DFT results

At the r²SCAN with HSE06 band edges level, a V_{S} center in AlCuTeS (space group Cc) (in the growth that favours it most) shows a formation energy at the VBM for charge state +2 of 1.69 eV, a formation energy at the VBM for charge state 0 of 1.94 eV, a formation energy at the VBM for charge state -1 of 3.36 eV and a formation energy at the VBM for charge state -2 of 5.34 eV. At the r²SCAN with HSE06 band edges level, B on P's site in wurtzite BP (space group P63mc) (in the growth that favours it most) (remark: further charges may be stable) shows a formation energy at the VBM for charge state -1 of 3.26 eV and a formation energy at the VBM for charge state -2 of 4.31 eV. According to r²SCAN with HSE06 band edges, an Er_{Al} center in AlN (in the growth that favours it most) has a formation energy at the VBM for charge state +1 of 1.51 eV, a formation energy at the VBM for charge state 0 of 1.95 eV and a formation energy at the VBM for charge state -1 of 7.93 eV. At the r²SCAN with HSE06 band edges level, a V_{O} center in Sc3YO6 (space group Ia-3) (in the growth that favours it most) (remark: further charges may be stable) shows a formation energy at the VBM for charge state +2 of -6.78 eV, a formation energy at the VBM for charge state +1 of -3.56 eV and a formation energy at the VBM for charge state 0 of 0.49 eV.